First-principles data

[HSE06 on r2SCAN geometries] low-density a-InGaZnO4 (ρ = 5.53 g/cm³), O atom (bonded to 3 Ga; 3.78 Å from the defect) at interstitial H (charge +1; as a hydroxyl; nearest metals Ga at 2.4 Å, In at 2.7 Å, Ga at 2.8 Å, Zn at 2.9 Å and In at 3.5 Å) (remark: such values missed their lab check; a learned potential made the glass): quadrupole coupling C_Q of ¹⁷O = 4.81 MHz